Calculated properties

thermal ALD of NiSi on Ni/Si-terminated NiSi(010) (axes b < a < c) from Ni(acac)2, then SiH4, then H2, doses: 10 Pa for 2 s then 100 Pa for 10 s then 100 Pa for 10 s, with 5 s purges, acac: acetylacetonate | a mean-field microkinetic model on rev-vdW-DF2 (worse than guessing on published processes) (remark: this model missed its lab check; the precursor already loosens a ligand as it lands; the model has no sink for the precursor's carbon, so any that stays limits growth; saturation is unsure, as dense layers rebuild the surface; no growth of NiSi, with solid SiO2 favoured; that may be false, as this functional puts deposition too far uphill; not yet steady) | net Ni growth per cycle (200 °C) 0.0075 atoms/nm² | net Si growth per cycle (200 °C) 0.015 atoms/nm²
thermal ALD of Ni on Ni(111) from Ni(tmeda)Cl2, then HI, then H2, doses: 10 Pa for 2 s then 100 Pa for 10 s then 100 Pa for 10 s, with 5 s purges, tmeda: tetramethylethylenediamine | a mean-field microkinetic model on r2SCAN+rVV10//rev-vdW-DF2 (worse than guessing on published processes) (remark: this model missed its lab check; the model has no sink for the precursor's carbon, so any that stays limits growth; the precursor may be bound too weakly, as this method favours another spin; self-limited growth) | net Ni growth per cycle (300 °C) 0.64 atoms/nm²
thermal ALD of Ni2Si on Ni-terminated δ-Ni2Si(100) (axes b < a < c) from Ni(iPr-amd)2, then SiH4, doses: 10 Pa for 2 s then 100 Pa for 10 s, with 5 s purges, iPr-amd: N,N'-diisopropylacetamidinate | a mean-field microkinetic model on optB88-vdW//rev-vdW-DF2 (worse than guessing on published processes) (remark: this model missed its lab check; growth from the precursor alone may be false; the model has no sink for the precursor's carbon, so any that stays limits growth; saturation is unsure, as dense layers rebuild the surface; no growth of Ni2Si, with solid C favoured; that may be false, as this functional puts deposition too far uphill) | net Ni growth per cycle (100 °C) 0.075 atoms/nm² | net Si growth per cycle (100 °C) 0.15 atoms/nm²